According to PBEsol, a (101) film of RhAuIn4 (about 7 Å thick ({111} on the underlying cubic axes), with Al for the outermost In) (remark: doubtful) has a density of states within about 0.2 eV of the Fermi level of 0.607 states/eV per atom.
According to LDA, FeNiTe [P-3m1] has a lowest optical phonon at the zone centre (negative if imaginary) of 72.27 cm⁻¹.
According to SG4, RbGaBiH [P3m1, No. 156] has a formation energy of -0.20 eV per atom.
At the HSE06 level, V_Ga^0 (4-fold site) in ordered SrAu2In0.5Ga1.5 [P-4m2, No. 115] (30-atom cell) shows a density of states within about 0.4 eV of the Fermi level of 0.393 states/eV per atom.